According to r2SCAN, Al-for-Mo substitution at the (103)[010] symmetric tilt grain boundary in MoSi2 with the C11b structure (most stable site, one solute atom per 0.99 nm²) has a shortest Al-Si distance from the solute of 2.63 Å, a shortest Al-Mo distance from the solute of 3.13 Å, a Bader charge of the Al solute of 2.00 e and a Voronoi volume of the Al solute of 14.2 Å³.